BGe5N8 (Cc), middle pair by r²SCAN (remark: doubtful: the cell, or its vacuum, may be too small for this result) -> interaction energy of the pair (negative for attraction) -0.781 eV
Pt4AlMg7 (Imma), far pair by GGA-PBEsol (remark: doubtful: the cell, or its vacuum, may be too small for this result) -> interaction energy of the pair (negative for attraction) 0.085 eV